| Compound | Symmetry | Case | Method | Remark | Result |
|---|---|---|---|---|---|
| the hcp Ru(10-10) / 15.6 O atoms per nm² / hcp Ru(10-10) junction | - | listed from the bottom up, close-packed rows parallel | DFT-r2SCAN | an idealized interface | net Bader charge per area of the O -14.8 e/nm² |
| rutile TiO2 | - | point defect Cl(O), at the chemical-potential limit giving the lowest formation energy, Δμ(Cl) = -1.72 eV, Δμ(O) = -3.71 eV (elemental references) | r²SCAN with HSE06 band edges + a polaron self-interaction correction | not converged with the cell's size; not checked against measurements | formation energy with Fermi level at valence band top (charge 0) 2.11 eV |
| one copper adatom on a 1×1 commensurate niobium overlayer two atomic layers thick on Mo(110) | - | - | RPBE | not checked against measurements; the added element's arrangement is assumed | hopping diffusion barrier in the easiest direction 0.214 eV |
| Al-doped polar orthorhombic (Pca2_1) Hf0.5Zr0.5O2 with Al on 6.25% of cation sites, compensating vacancies on 1.56% and uncompensated vacancies on 1.56% of the O sites | - | zero stress, single Hf15Zr15Al2O62 SQS, homogeneous polarization switching via Pbcm, O ions crossing the cation planes | DFT-r2SCAN | the same calculation in r2SCAN+rVV10 missed its lab check; real films switch at far lower fields | intrinsic coercive field from the path's steepest slope (forward) 17.1 MV/cm; intrinsic coercive field from the path's steepest slope (backward) 15.2 MV/cm |
| NbRh | Pmma | - | DFT-r2SCAN | not checked against measurements; the lattice has imaginary phonons at 295 K in one or more functionals | ballistic conductance per area (across the (001) plane) 0.902 ×10¹⁵ S/m²; ballistic conductance per area (across the (100) plane) 0.703 ×10¹⁵ S/m²; ballistic conductance per area (across the (010) plane) 0.969 ×10¹⁵ S/m²; ballistic conductance per area (across the (110) plane) 0.976 ×10¹⁵ S/m²; ballistic conductance per area (across the (101) plane) 0.893 ×10¹⁵ S/m²; ballistic conductance per area (across the (011) plane) 1.03 ×10¹⁵ S/m² |
| ilmenite YScO3 | - | R-3 structure at its equilibrium lattice parameters | r²SCAN+rVV10 | not checked against measurements; the ilmenite-type cell's phonons weren't tested | shortest lattice constant 5.532 Å; middle lattice constant 5.532 Å; longest lattice constant 14.653 Å; volume per formula unit 64.73 Å³; largest displacement from an ideal site 0.14 Å |
| W(110) (clean surface) | - | reaction HfCp(OMe)3 → C8H13HfO3* + H* (by C-H scission; HfCp(OMe)3 = (cyclopentadienyl)trimethoxohafnium) at a full inhibitor layer of aniline (bound by aniline → C6H6N* + ½ H2; 2.0 per nm²), less one molecule per cell,, surface cell area 1.48 nm², p = 10 Pa | transition-state theory on rev-vdW-DF2//r²SCAN+rVV10 | not checked against measurements; with estimated vibrations | Arrhenius activation energy of the reaction from the adsorbed state (250 °C) 0.54 eV; log10 of the rate constant of the reaction from the adsorbed state in s⁻¹ (250 °C) 7.9; log10 of the reverse rate constant in s⁻¹ (250 °C) 3.6; log10 of the reaction probability per collision (250 °C) 0.0 |
| freestanding HfO2 membrane with (001) faces and 2 cation layers, derived from the polar oIII polymorph (Pca2_1) | - | polar axis along c, clean surfaces, labeled by the as-cut polarization | one-shot HSE06 on r²SCAN+rVV10 orbitals and geometries | not checked against measurements | energy of the crystal that it was cut from relative to the bulk monoclinic (P21/c) phase 71.9 meV per cation |
| the aqueous conversion of [Sr(C5H7O2)(H2O)6]⁺ (dodecahedral, singlet, ligand bound by 2 carbonyl O) to [Sr(C5H7O2)(H2O)7]⁺ (tricapped trigonal prismatic, singlet, ligand bound by 2 carbonyl O) | - | balanced by liquid water; ligand, in any protonation state: acetylacetonate | r²SCAN-D4/SMD//B3LYP-D4 with no outer waters | not checked against measurements | standard Gibbs energy change at 25 °C 7.9 kJ/mol |
| gaseous GaH2(NEtMe) | - | name: (ethylmethylamido)dihydridogallium | ωB97M-V without VV10//ωB97X-D3(BJ) | - | dipole moment 0.71 D |
| monoclinic (P21/c) ZrO2 with La on 12.5% of the cation sites and compensating vacancies on 3.12% of the O sites | - | clamped to the polar phase's (001) plane at -2% biaxial strain, in its own lowest orientation, one quasi-random Zr28La4O62 cell | DFT-PBEsol | not checked against measurements | mean static permittivity (at fixed strain) 23.0; static permittivity normal to the film (at fixed strain, with its long axis along the film's normal and its twofold axis in the film's plane) 19.9; mean optical permittivity 5.22; lowest principal static permittivity (at fixed strain) 19.5; middle principal static permittivity (at fixed strain) 22.0; highest principal static permittivity (at fixed strain) 27.6 |
| aqueous [Cu(C7H3NO4)(H2O)]⁻ | - | distorted T-shaped, singlet, ligand bound by 1 carboxyl O and 1 ring N; ligand, in any protonation state: dipicolinate | ωB97M-V/SMD//B3LYP-D4 with no outer waters | - | HOMO energy -8.206 eV; LUMO energy (may be a diffuse state) 0.431 eV; continuum solvation energy -261.7 kJ/mol; dipole moment (about the center of mass) 1.70 D |
| aqueous cleavage of the Ge-F bond of Ge(OH)3-F by H2O2 (keeping its O-O bond) | - | extra explicit waters: 3, etchant: 1 M, mechanism: associative | ωB97M-V/SMD//B3LYP-D4 | this method missed its lab check; the change with temperature is unreliable | Gibbs energy barrier at 80 °C (largest rise from the reactants or any minimum reached first) 62.9 kJ/mol; log10 of the Eyring rate per bond in s⁻¹ (80 °C, 1 mol/L of etchant) 3.6 |
| gas-phase formation of TiCl4 and SiH2ClCH3 from Ti(CH3)Cl3 and SiH2Cl2 via ligand exchange | - | - | transition-state theory with Eckart tunneling on PBE0-D3(BJ)//ωB97X-D3(BJ) | not checked against measurements | log10 of the rate constant in cm³ molecule⁻¹ s⁻¹ (100 °C, high-pressure limit) -30.0; log10 of the rate constant in cm³ molecule⁻¹ s⁻¹ (200 °C, high-pressure limit) -27.1; log10 of the rate constant in cm³ molecule⁻¹ s⁻¹ (300 °C, high-pressure limit) -25.1; log10 of the rate constant in cm³ molecule⁻¹ s⁻¹ (400 °C, high-pressure limit) -23.7 |
| amorphous InGaZnO4 | - | O atom (bonded to 2 In and 2 Zn; 3.47 Å from the defect) at an O vacancy holding one H (charge -1; as H on metal; the missing O was bonded to 1 In and 3 Zn; nearest metals In at 1.4 Å, Zn at 2.2 Å, Zn at 2.4 Å, Zn at 3.0 Å and In at 3.2 Å) | DFT-r2SCAN | not checked against measurements; a learned potential made the glass; metals trap two of the electrons, and in HSE06 such forms are almost never as stable as charge +1; includes a lasting rearrangement of the glass; without the cell's charged background, about 0.2 eV higher per unit of positive charge; with the core hole its sign may differ | initial-state O 1s binding-energy shift (relative to its element's mean in the defect-free film) -0.19 eV; initial-state O 1s binding-energy shift (relative to the same atom without the defect) -0.41 eV |
| a-In-Ga-O (cation ratio In:Ga = 1:1) | - | O atom (bonded to 3 In and 1 Ga at 1.90 to 2.29 Å), quenched structure 1, no defects | HSE06 on r²SCAN geometries | such values missed their lab check; a learned potential made the glass; the sign means little, as η is near 1 | quadrupole coupling C_Q of ¹⁷O -0.40 MHz |
| amorphous Al2O3 surface bearing 7.2 OH groups per nm² | - | reaction O-H* + Si2H6 → O-SiH2(SiH3)* + H2, surface cell area 1.11 nm², p = 10 Pa | transition-state theory on ωB97M-V//r²SCAN+rVV10 | r2SCAN+rVV10 missed its lab check on sticking probabilities; includes a surface proton's move; one patch of a glass that a learned potential made; the slab has a lower form; with estimated vibrations | log10 of the net rate per site in s⁻¹, ignoring competing reactions (150 °C) -6.9; log10 of the net rate per site in s⁻¹, ignoring competing reactions (250 °C) -5.7; log10 of the net rate per site in s⁻¹, ignoring competing reactions (350 °C) -4.9; log10 of the net rate per site in s⁻¹, ignoring competing reactions (450 °C) -4.3 |
| gas-phase dissociation GaBr3(NHMe2)⁺ → GaBr3 + HNMe2⁺ | - | - | ωB97M-V//ωB97X-D3(BJ) | not checked against measurements | dissociation energy at 0 K 0.44 eV |
| (2×1)-reconstructed Si(100) carrying one H on every dimer atom | - | etch step (*Ge)2(*SiH)SiH + HCl(g) → (*Ge)2SiHCl + *SiH2 (HCl breaking the Si-Si dimer bond; Ge in place of two of the site's Si neighbours), in-plane supercell area: 1.18 nm2 | r²SCAN+rVV10 | not checked against measurements | adsorption energy before reaction (negative if bound) -0.14 eV; reaction energy (from the separated reactants to the product) -0.97 eV |
| amorphous Si2N2O substrate exposing 1.7 NH2, 3.4 OH and 3.4 NH sites per square nanometer | - | reaction O-H* + PH3 → O-PH2* + H2, 1.18 nm² periodic slab model | rev-vdW-DF2//r²SCAN+rVV10 | r2SCAN+rVV10 missed its lab check on barriers; its edge-sharing tetrahedra may be unusually reactive; one patch of a glass that a learned potential made; the slab has a lower form | activation barrier (from the adsorbed state) 2.52 eV; transition-state energy (relative to the separated reactants) 2.22 eV |
| isolated neutral Be–La diatomic system | - | collision: head-on, energy: CM frame, electronic state: lowest found | scalar-relativistic Hartree-Fock | not checked against measurements | distance of closest approach (at 1000 eV) 0.3851 Å; distance of closest approach (at 3000 eV) 0.2393 Å |
| ferroelectric o-phase (Pca21) Hf0.5Zr0.5O2 (111) layer between two grounded Ru (0001) contacts | - | 6 cation planes thick, ordered alloy, hcp Ru strained to fit the film, abrupt single-domain model, polarization counted from cubic fluorite, planes counted from the interface that the polarization points away from | r²SCAN+rVV10 | not checked against measurements | mean cation Bader charge in cation plane 1 2.57 e; mean cation Bader charge in cation plane 2 2.67 e; mean cation Bader charge in cation plane 3 2.67 e; mean cation Bader charge in cation plane 4 2.67 e; mean cation Bader charge in cation plane 5 2.67 e; mean cation Bader charge in cation plane 6 2.52 e |
| Cu(111) (clean surface) | - | reaction [C6H6N]* + HfCpCl3 → Cl* + [C6H6N]Hf(C5H5)Cl2 (HfCpCl3 = trichloro(cyclopentadienyl)hafnium) at a full inhibitor layer of aniline (bound by aniline → C6H6N* + ½ H2; 5.4 per nm²), less one molecule per cell,, surface cell area 1.48 nm², p = 10 Pa | transition-state theory on r²SCAN+rVV10 | not checked against measurements; a lower path may exist; with estimated vibrations | log10 of the prefactor of the reaction from the adsorbed state in s⁻¹ (250 °C) 12.7; log10 of the rate constant of the reaction from the adsorbed state in s⁻¹ (250 °C) -12.2 |
| reaction IrH(CO)4(g) → Ir(s) + 4 CO(g) + 1/2 H2(g) | - | - | RPBE//rev-vdW-DF2 | this method missed its lab check, putting depositions too far uphill | electronic reaction energy 2.60 eV; reaction free energy with each gas at 1 bar (200 °C) 0.12 eV; reaction free energy with each gas at 1 bar (300 °C) -0.34 eV; reaction free energy with each gas at 1 bar (400 °C) -0.81 eV |